First-principles data

SiCl<sub>3</sub>OCH(CH<sub>2</sub>N(CH<sub>3</sub>)<sub>2</sub>)(CH<sub>3</sub>) on the NiSi(010) surface terminated by both Ni and Si (axes b < a < c); r2SCAN+rVV10//rev-vdW-DF2 (remark: the same calculation in rev-vdW-DF2 missed its lab check; the surface itself rearranges); adsorption energy (negative if bound): -1.65 eV; formation energy (against CH4(g), NH3(g), H2O(g), SiH4(g), HCl(g) and H2(g)): -0.11 eV